First-principles data

Y5CuAl4 (P4/mmm) by r2SCAN -> incompressibility 67 GPa
trigonal Ti3Fe8Al (P3m1, no. 156) by r2SCAN -> smallest iron–iron separation d_min 2.36 Å, d_NN(Ti–Fe) 2.76 Å, d_NN(Fe–Al) 2.79 Å
monoclinic KCaCuH4 (P21/m, no. 11) by r2SCAN -> mean net atomic charge of K from Bader analysis 0.81 e, mean net atomic charge of Ca from Bader analysis 1.48 e, mean net atomic charge of Cu from Bader analysis 0.02 e, mean net atomic charge of H from Bader analysis -0.58 e
BaSrZn10 (Pmmm) by r2SCAN -> N(E_F) 0.37 per eV per atom
triclinic MnNb4O12 (P1, no. 1) by r2SCAN+U -> hole effective mass at 4 degrees from the crystallographic a direction 3.1 m0, effective mass of holes at 7° to the b-axis 7.7 m0, hole effective mass at 6° from the c* axis 26 m0
rhombohedral Ba2NiGe (R3m, no. 160) by HSE06 -> calculated E_gap 0.00 eV
monoclinic Y6Sb2As3Te (C2/m, no. 12) by r2SCAN+rVV10 -> average Bader volume of Y 16.2 Å3, average Bader volume of Sb 40.5 Å3, average Bader volume of As 34.6 Å3, average Bader volume of Te 39.5 Å3
monoclinic Ge2VO6 (P21/c, no. 14) by r2SCAN+U shifted to the HSE06 gap -> static refractive index n(0) 1.91, electronic part of the relative permittivity (ε_el) 3.66, RI at 589 nm 1.97, long-wavelength refractive-index anisotropy 0.096, birefringence (λ = 589 nm) 0.103, lowest photon energy with direct absorption coefficient α_dir ≥ 1 μm⁻¹ 2.80 eV